With PBE with spin-orbit coupling, by independent particles and with the shift to HSE06's gap, we obtain for Cs2BiReO6 [R3m] (gap: HSE06, wavelength: 589, thickness: 500) an independent-particle electronic dielectric constant ε∞ with SOC of 3.71.

Calculations on rhombohedral Ba2BiTaO6 (gap: HSE06, wavelength: 589, thickness: 500) with PBE with spin-orbit coupling, by independent particles and with the shift to HSE06's gap yield an independent-particle electronic dielectric constant ε∞ with SOC of 5.35.

Calculations on monoclinic NiGe2Se4 [P2/m] (gap: HSE06, wavelength: 1550, thickness: 500) with PBE with spin-orbit coupling, by independent particles and with the shift to HSE06's gap yield an independent-particle electronic dielectric constant ε∞ with SOC of 9.15.